With GGA-PBE, we obtain for LiF2H [R-3m] (-1% biaxial strain in the (0001) plane) (remark: without LO-TO splitting) an ω_max(Γ) of 1644 cm⁻¹. With SevenNet-l3i5 (machine-learned potential), we obtain for ordered In₀.₅Ga₀.₅Sb [P3m1, #156] a VRH shear modulus G of 14.42 GPa, a Young's modulus (Voigt–Reuss–Hill average) of 37.99 GPa, an elastic stiffness c11 of 57.50 GPa, an elastic stiffness c12 of 27.39 GPa, an elastic stiffness c13 of 21.30 GPa and an elastic stiffness c33 of 56.61 GPa. With GGA-PBEsol, we obtain for a freestanding sheet of Hf₃ZrSe₄Te₄ (both in-plane lattice constants changed by +3%) (remark: doubtful: the gap is so narrow that the bands may be crossed or inverted) a theoretical energy band gap of 0.13 eV. Calculations on ordered Sc₀.₅Al₀.₅N [P3m1, #156] (pressurized to 15 GPa) with GGA-PBEsol (remark: doubtful) yield a n_e − n_o of 0.133.